BAs (No. 216), (111) facet, relaxed 1×1 slab, thickness 19.3 Å, interlayer spacing at the cut 2.07 Å, one side B-terminated and the other As-terminated; r²SCAN (remark: may depend on the slab's thickness); work function (on the side cut with B outermost): 4.6 eV; work function (on the side cut with As outermost): 5.4 eV
As vacancy near the pseudomorphic Al₀.₂₅Ga₀.₇₅As/GaAs(001) interface, d_int = 7.8 Å in Al₀.₂₅Ga₀.₇₅As (interface #2), 1NN shell: 1 Al, 3 Ga; HSE06 (remark: one site in one model; this method missed its lab check); isotropic Al-27 hyperfine coupling of the atom with the most spin (charge state +2): 163.2 MHz
bare Ta(110), C atom (in C6H14NSi; bonded to H, N and 2 C; one of 2 alike) of reacted SiH3(NiPr2) (split into C6H14NSi (on Ta) and 3 × H (on Ta)), coverage 0.81 per nm²; r2SCAN ΔSCF on r2SCAN+rVV10 geometries (remark: not checked against measurements; other products may be lower; a charge-transfer final state, so the main line may lie higher); core-level C 1s binding-energy shift (relative to C bonded to H, N and 2 C in gaseous SiH3(NiPr2), after adding the adsorbate-free surface's work function): -1.17 eV; final-state (screening) part of the C 1s shift (relative to C bonded to H, N and 2 C in gaseous SiH3(NiPr2), after adding the adsorbate-free surface's work function): -1.86 eV
CO on rutile GeO₂(110) with a fluorinated surface of 5.6 terminal and 5.6 bridging F per nm², non-dissociative adsorption, θ = 0.93 nm⁻²; ωB97M-V//r2SCAN+rVV10 (remark: not checked against measurements; depends on the slab's thickness); adsorption energy (negative if bound): -0.17 eV
HCOO on the (0001) face of ruthenium precovered by 1,3-cyclohexadiene at 1.3 per nm², 1.59 nm² cell, chd: 1,3-cyclohexadiene; optB88-vdW//rev-vdW-DF2 (remark: the same calculation in rev-vdW-DF2 missed its lab check on clean surfaces; the search may have missed a lower arrangement of the layer); formation energy (against H2O(g), CH4(g) and H2(g)): 0.46 eV
gas-phase ion-pair formation e⁻ + SbCl2(OtBu) → SbCl(OtBu)⁺ + Cl⁻ + e⁻; CCSD(T)//ωB97X-D3(BJ) (remark: not checked against measurements); thermochemical threshold energy at 0 K: 7.30 eV
corundum (Al₂O₃), point defect W_Al, defect charge of +3; r2SCAN + T-matrix (remark: not checked against measurements; the defect's scattering is probably a little low; a charged defect's resonance can depend on the cell's size); lowest resonant phonon-scattering frequency (sharp or broad, from the scattering phase shifts): 3.4 THz
Zn diffusion along the Σ11 (113)[1-10] symmetric tilt grain boundary in fcc Ir; RPBE (remark: the same calculation in r2SCAN missed its lab check); activation energy including any defect formation (along [1-10]): 2.49 eV; activation energy including any defect formation (along [33-2]): 3.45 eV; activation energy in the easiest direction minus the bulk's: -1.38 eV; activation energy in the easiest direction minus the bulk's, plus the segregation energy: -1.61 eV
elementary step Al(C₂H₅)₃Cl* → Al(C₂H₅)₃* + Cl* on the Al/Cu-terminated η2-CuAl(001) surface, with cell axes ordered b < c < a; r2SCAN+rVV10//rev-vdW-DF2 (remark: this method puts whole depositions too far uphill); reaction energy (each species adsorbed separately): -0.23 eV
gaseous Pt(CO)3(PMe3)⁻, doublet, in loosely held pieces, anion of: tricarbonyl(trimethylphosphine)platinum; ωB97X-D3(BJ); zero-point energy: 3.725 eV
pristine surface of amorphous InGaZnO₄, Si atom (in a molecule with no bond to the surface; bonded to 4 C) of intact adsorbed SiMe4, θ = 0.86 nm⁻²; r2SCAN on r2SCAN+rVV10 geometries (remark: one small patch, and a learned potential made the glass); Bader charge of Si (ground state): 2.78 e; Bader charge of Si (with the core hole, counting its charge): 1.80 e; adsorbate's gain of Bader electrons with the core hole (which overstates the charge transfer): 0.12
TaC (No. 225), unsupported (100) film with a thickness of 2.9 nm, made, 13 atomic layers thick, [011] transport direction, T = 300 K; PBEsol + non-self-consistent spin-orbit coupling on rescaled r2SCAN geometries (remark: not checked against measurements); ballistic conductance per width: 37.4 G₀/nm; ballistic conductance per cross-sectional area: 1.00 ×10¹⁵ S/m²; ratio to the bulk's ballistic conductance per area: 0.930; ratio to the bulk's conductivity (at the same constant relaxation time): 0.848
aqueous cleavage of the Si-O bond of Si(OSiH3)2(O⁻)-OSiH3 (a cluster model of SiO2 in an alkali) by water (helped by H3PO4), associative pathway, 3 additional explicit waters, etchant concentration 1 mol/L; r2SCAN-D4/SMD//B3LYP-D4 (remark: this method missed its lab check); Gibbs energy of the reactant complex relative to the separated reactants (25 °C): -52.5 kJ/mol; Gibbs energy of the first intermediate relative to the separated reactants (adduct, 25 °C): -1.1 kJ/mol; Gibbs energy of the second transition state relative to the separated reactants (H transfer, 25 °C): -6.3 kJ/mol; Gibbs energy of the second intermediate relative to the separated reactants (adduct, 25 °C): -10.0 kJ/mol; Gibbs energy of the third intermediate relative to the separated reactants (adduct, 25 °C): -2.6 kJ/mol; Gibbs energy of the fourth transition state relative to the separated reactants (Si-O breaks, 25 °C): 1.8 kJ/mol
V_O + H near the interface of m-HfO₂(001) on amorphous SiO₂, located in the monoclinic-phase HfO₂, 0.2 Å off interface #1; HSE06 (remark: one site in one model; the defect moves or rebonds away from this site; its depth differs with its charge; this method missed its lab check); isotropic Hf-177 hyperfine coupling of the atom with the most spin (charge state 0): 330.0 MHz
amorphous Ga2O3, Ga atom (bonded to 4 O; to 5 O without the defect; 2.36 Å from the defect) at an O vacancy (charge +2; the missing O was bonded to 3 Ga; nearest metals Ga at 2.4 Å, Ga at 2.5 Å, Ga at 2.7 Å, Ga at 3.1 Å and Ga at 3.7 Å); LAK on r2SCAN geometries (remark: such values missed their lab check; a learned potential made the glass; includes a lasting rearrangement of the glass); quadrupole coupling C_Q of ⁷¹Ga: 16.7 MHz
(111) face of bare aluminum, ordered monolayer of the phosphonic acid C6H6F9O3P (R-PO(OH)2 → RPO3H* + ½ H2, R = 1H,1H,2H,2H-perfluorohexyl); rev-vdW-DF2 (remark: this kind of calculation missed its lab check); packing density with the lowest energy per molecule (out of 2.42, 2.9 and 3.63): 3.63 molecules/nm²
stibnite Sb₂S₃ (No. 62), point defect Pᵢ; DD-RSH-CAM (remark: a lower state may be missing; a charge may not be stable; this method missed its lab check); transition level above valence band (-1/-3): 1.61 eV; transition level below conduction band (-1/-3): 0.20 eV
amorphous InGaZnO_x (In/Ga/Zn molar ratio 4/2/3), In atom (neighbours O at 2.05, 2.06, 2.07, 2.09 and 2.52 Å; nearest metal Zn at 3.18 Å; 2.58 Å from the defect) at interstitial H (charge +1; as a hydroxyl; nearest metals In at 2.6 Å, In at 2.7 Å, In at 2.8 Å, In at 2.9 Å and Ga at 3.1 Å); r²SCAN (remark: such values missed their lab check, which had only other elements; a learned potential made the glass); quadrupole coupling C_Q of ¹¹⁵In: 163 MHz; field-gradient asymmetry η: 0.24
aqueous reaction of HCl with WO₂(OH)-NHWO₂OH (a model cluster for the oxidised surface of tungsten nitride) that breaks the W–N bond, 3 additional explicit water molecules, 1 M preassociated etchant, incoming ligand binds to the metal first; r2SCAN-D4/SMD//B3LYP-D4 (remark: this method missed its lab check; the metal has fewer neighbors than in many solids, so may react far more easily than its film; the metal may hold too few waters; ωB97M-V's barriers on metals are below measured ones; forms with a further bridge, which can be much lower, were left out); Gibbs energy barrier at 25 °C (largest rise from the reactants or any minimum reached first): 19.9 kJ/mol; log10 of the Eyring rate per bond in s⁻¹ (25 °C, 1 mol/L of preassociated etchant): 9.3
rutile (TiO₂), point defect Ir_Ti, charge 0, spin 1/2, about C2h symmetry, nucleus: O with 1 Ir at 1.96 Å and 2 Ti at 1.97 to 1.98 Å, 1.96 Å from the atom with the most spin, mean of 2 alike; r2SCAN on HSE06 geometries; quadrupole coupling eQVzz/h of ¹⁷O: -4.22 MHz; net spin on the atom (in its Voronoi cell): 0.082 electrons
zinc-blende GaP (No. 216), point defect Asᵢ, defect charge of -1; PBEsol (remark: from a small supercell, whose images affect the defect strongly); distance from As to Ga (the 3rd nearest Ga): 2.81 Å; stretching force constant between As and Ga (the 3rd nearest Ga): 1.8 eV/Å²; distance from As to P (the 2nd nearest P): 2.94 Å; stretching force constant between As and P (the 2nd nearest P): 1.5 eV/Å²; distance from As to P (the 3rd nearest P): 3.12 Å; stretching force constant between As and P (the 3rd nearest P): 1.3 eV/Å²
a bilayer of α-In2Se3-type Al2Se3 (fourfold side down) midway between AbBcA BaAcB and AbBcA CbBaC stacking, sites lettered from the bottom, anions in capitals; LDA (remark: not checked against measurements; rough, as the gap is nearly or fully closed); energy relative to AbBcA BaAcB stacking: 14.97 meV per unit cell; interlayer spacing between the facing atomic planes: 3.293 Å; electrostatic potential step (vacuum above minus below): -3248.9 mV
cassiterite (SnO₂), point defect Os_Sn, charge +1, spin 3/2, about D2h symmetry; DD-PBE0 on HSE06 geometries; net spin on all the O atoms: 0.83 electrons; net spin on all the Os atoms: 2.12 electrons; net spin on all the Sn atoms: 0.06 electrons
reaction Hf(MeCp)2(NH)* → Hf(MeCp)2* + NH* on Hf/N-terminated HfN(100); harmonic transition-state theory on optB88-vdW//rev-vdW-DF2 (remark: the same calculation in rev-vdW-DF2 missed its lab check on barriers; an adsorbate's ring lies on the surface, and has nearly left its metal; the barrier may be far too high, as the path may not begin at the reactant's lowest pose); log10 of the forward rate constant in s⁻¹ (200 °C): -11.0; log10 of the forward rate constant in s⁻¹ (300 °C): -6.8; log10 of the forward rate constant in s⁻¹ (400 °C): -3.8